{"compound": "TiTa5C6", "space_group": "C2/m, No. 12", "method": "r2SCAN", "atomic volume [Å^3/atom]": 11}